Computed values

one F atom replacing one O atom in amorphous Ga-Zn oxide (Ga:Zn atomic ratio 1:2), q = +1, μ3-fluoride, Ga–F = 1.84 Å, Zn–F = 2.13 and 2.15 Å | r2SCAN meta-GGA (remark: a learned potential made the glass) | highest harmonic vibrational frequency of the defect atoms (host fixed): 510 cm⁻¹ | atoms-in-molecules (AIM) charge on that fluorine atom: -0.78 e
(110)-oriented molybdenum with 3.6 × 10¹⁴ fluorine atoms/cm² added to its bare surface, recoil ejection of F from the surface, outward normal impulse on an outermost fluorine atom bound to the surface via 3 molybdenum neighbors, 0.84 nm² simulation cell at 0 K | RPBE on r2SCAN geometries (remark: the same calculation in r2SCAN missed its lab check on differences between elements' cohesive energies) | unrelaxed binding energy of F (cost of removal as a neutral atom, all atoms fixed): 4.94 eV